r2SCAN+rVV10//rev-vdW-DF2 run on CH3CH(CH3)OH* → CH3CH(CH3)O* + H* on Ir(111) with 1.9 hfac ligands per nm² preadsorbed, 1.61 nm² cell, hfac: hexafluoroacetylacetonate (remark: the same calculation in rev-vdW-DF2 missed its lab check on clean surfaces' barriers; any barrier to entering the layer is left out) finished: apparent activation energy relative to the gas-phase reactant = -0.34 eV
RPBE//rev-vdW-DF2 run on reaction HI* → H* + I* on Ru(0001) precovered with 2.5 acac per nm², 1.59 nm² cell, acac: acetylacetonate (remark: the layer rearranges into a higher form than its reference, and a lower one may exist; a lower path, on which other bonds change too, may exist; any barrier to entering the layer is left out; the saddle is mainly another motion than the bond's breaking) finished: apparent activation energy relative to the gas-phase reactant = 0.71 eV
optB88-vdW//rev-vdW-DF2 run on the reaction HI* → H* + I* on Mo(110) precovered with 1.7 PhEt per nm², 1.75 nm² cell, PhEt: ethylbenzene (remark: the same calculation in rev-vdW-DF2 missed its lab check on clean surfaces' barriers; the search may have missed a lower arrangement of the layer; any barrier to entering the layer is left out; the saddle is mainly another motion than the bond's breaking) finished: apparent activation energy relative to the gas-phase reactant = -0.82 eV
r2SCAN+rVV10//rev-vdW-DF2 run on Rh(acac)3(ads) → Rh(CH3C(O)CHC(CH2)O)(acac)2(ads) + H(ads) on C2H5-precovered Rh(111) (3.2 C2H5/nm²), 1.57 nm² cell, acac: acetylacetonate (remark: the same calculation in rev-vdW-DF2 missed its lab check on clean surfaces' barriers; any barrier to entering the layer is left out; the slab's lower magnetic state isn't used) finished: apparent activation energy relative to the gas-phase reactant = -2.03 eV